Calculated properties

WSi2 (I4/mmm), stoichiometric crystal | RPBE + transition-state theory with r2SCAN vibrations (remark: the same calculation in r2SCAN missed its lab check on diffusion in compounds; a lower path may exist; may not be converged with the cell's size) | activation energy for net-transport (non-tracer) diffusion of W along the c axis at 300 °C: 7.90 eV | log₁₀ of the c-axis W diffusivity for net mass transport (not the tracer diffusivity) in cm²/s at 100 °C: -104.7 | log₁₀ of the c-axis W diffusivity for net mass transport (not the tracer diffusivity) in cm²/s at 300 °C: -67.4 | log₁₀ of the c-axis W diffusivity for net mass transport (not the tracer diffusivity) in cm²/s at 400 °C: -57.1